Simulation summary

We ran r2SCAN on ZrAgGa [C2/m] and found that its average distance from the Ag site to its 10 nearest neighbors is 2.939 Å.

We ran PBEsol on MgAg2 [C2/c] and found that its average distance from the Ag site to its 10 nearest neighbors is 2.868 Å.